Computed values

In the lab, ScH2 (Fm-3m) shows a density of 2.851 g/cm³ (CaF2 type, 298 K).
Q: What does r2SCAN give for fluorite-type ScH2 (Fm-3m)?
A: The calculated density is 2.89 g/cm^3, the atomisation energy per atom is 3.65 eV/atom and the total DOS at the Fermi energy is 0.224 per eV per atom.

Q: What does r2SCAN give for spinel Al2MgS4?
A: The calculated density is 2.60 g/cm^3, the energy relative to competing phases is 19 meV atom⁻¹ and the atomisation energy per atom is 4.34 eV/atom.

Q: What does r2SCAN+rVV10 give for MoSmO4Cl (C2/m)?
A: The calculated density is 4.59 g/cm^3 and the energy relative to competing phases is -6 meV atom⁻¹.

Task: estimate the r2SCAN result for In6ZrY (P4/mmm).
Answer: calculated density 7.70 g/cm^3, energy relative to competing phases 19 meV atom⁻¹, atomisation energy per atom 3.44 eV/atom and total DOS at the Fermi energy 0.35 per eV per atom

Task: estimate the r2SCAN result for LaNi2Si (R-3m).
Answer: calculated density 6.80 g/cm^3, energy relative to competing phases -13 meV atom⁻¹, atomisation energy per atom 5.14 eV/atom and total DOS at the Fermi energy 0.57 per eV per atom

Task: estimate the r2SCAN+rVV10 result for TlMo3Te3 (P63/m).
Answer: calculated density 8.04 g/cm^3, energy relative to competing phases -83 meV atom⁻¹ and atomisation energy per atom 4.32 eV/atom

Measurements on TiBa2O4 (P21/c) find a density of 5.3 g/cm³ (pycnometric).
Task: estimate the r2SCAN+rVV10 result for TiBa2O4 (I4/mmm).
Answer: calculated density 6.06 g/cm^3, energy relative to competing phases -10 meV atom⁻¹ and atomisation energy per atom 6.30 eV/atom

Task: estimate the r2SCAN+rVV10 result for AlHg2CuTe4 (Pmn21).
Answer: calculated density 6.80 g/cm^3, energy relative to competing phases 7 meV atom⁻¹ and atomisation energy per atom 2.69 eV/atom

Task: estimate the r2SCAN result for VCoSb (F-43m).
Answer: calculated density 7.84 g/cm^3, energy relative to competing phases 53 meV atom⁻¹, atomisation energy per atom 4.16 eV/atom and total DOS at the Fermi energy 0.96 per eV per atom

Task: estimate the r2SCAN result for CuCeAsN (P4/nmm).
Answer: calculated density 7.25 g/cm^3, energy relative to competing phases -22 meV atom⁻¹, atomisation energy per atom 4.91 eV/atom and total DOS at the Fermi energy 0.45 per eV per atom

Task: estimate the r2SCAN result for Pr3Ni (Pnma).
Answer: calculated density 6.74 g/cm^3, energy relative to competing phases -4 meV atom⁻¹ and total DOS at the Fermi energy 0.94 per eV per atom

In the lab, Al2Pt (Fm-3m) shows a density of 7.963 g/cm³ (X-ray).
Q: What does r2SCAN give for fluorite-type Al2Pt?
A: The calculated density is 8.04 g/cm^3, the energy relative to competing phases is -30 meV atom⁻¹, the atomisation energy per atom is 5.25 eV/atom and the total DOS at the Fermi energy is 0.38 per eV per atom.

In experiments on Mg3BN3 (P63/mmc), the density is 2.4 g/cm³ (hexagonal, Mg3BN3(I), low-pressure phase, calculated from lattice parameters).
Task: estimate the r2SCAN result for hexagonal Mg3BN3.
Answer: calculated density 2.42 g/cm^3, energy relative to competing phases 12 meV atom⁻¹ and atomisation energy per atom 4.71 eV/atom

Q: What does r2SCAN give for CdPt (P4/mmm)?
A: The calculated density is 15.00 g/cm^3, the energy relative to competing phases is -55 meV atom⁻¹, the atomisation energy per atom is 3.77 eV/atom and the total DOS at the Fermi energy is 0.25 per eV per atom.

Q: What does r2SCAN give for KSnO(AsO4) (Pna21)?
A: The calculated density is 4.18 g/cm^3, the energy relative to competing phases is -14 meV atom⁻¹ and the atomisation energy per atom is 4.43 eV/atom.

Q: What does r2SCAN give for Sc2SbTe (P63/mmc)?
A: The calculated density is 5.51 g/cm^3, the energy relative to competing phases is -14 meV atom⁻¹, the atomisation energy per atom is 4.48 eV/atom and the total DOS at the Fermi energy is 0.63 per eV per atom.

Q: What does r2SCAN give for Al2Pd5Si (Pnma) (ISPIN = 1)?
A: The calculated density is 8.96 g/cm^3, the atomisation energy per atom is 4.81 eV/atom and the total DOS at the Fermi energy is 0.353 per eV per atom.

Experimentally, GaLaO3 (perovskite, Pnma) has a density of 7.208 g/cm³ (from unit-cell volume).
Task: estimate the r2SCAN+rVV10 result for rhombohedral perovskite GaLaO3.
Answer: calculated density 7.29 g/cm^3, energy relative to competing phases -44 meV atom⁻¹ and atomisation energy per atom 6.21 eV/atom

Task: estimate the r2SCAN result for MoIn8Mg7F40 (P-1).
Answer: calculated density 4.30 g/cm^3, energy relative to competing phases 56 meV atom⁻¹, atomisation energy per atom 4.39 eV/atom and total DOS at the Fermi energy 0.06 per eV per atom

Task: estimate the r2SCAN result for Ta13Bi3O36 (P1).
Answer: calculated density 8.89 g/cm^3 and atomisation energy per atom 6.87 eV/atom

Task: estimate the r2SCAN+rVV10 result for K3Rb3Se2S4 (P-62m).
Answer: calculated density 2.75 g/cm^3, energy relative to competing phases 5 meV atom⁻¹ and atomisation energy per atom 3.03 eV/atom

Q: What does r2SCAN+rVV10 give for SrV2O5 (Pmmn)?
A: The calculated density is 4.32 g/cm^3, the energy relative to competing phases is 17 meV atom⁻¹ and the atomisation energy per atom is 6.19 eV/atom.

Task: estimate the r2SCAN+rVV10 result for Ag5YBa2S6 (C2/m).
Answer: calculated density 5.69 g/cm^3, energy relative to competing phases -12 meV atom⁻¹ and atomisation energy per atom 4.33 eV/atom

Q: What does r2SCAN give for TiRhSn (F-43m)?
A: The calculated density is 7.69 g/cm^3 and the total DOS at the Fermi energy is 0.87 per eV per atom.